Simulation summary

Crystal, Space group, Functional, Atomic volume [A^3/atom]
Tm6SeO12, R-3, HSE06, 12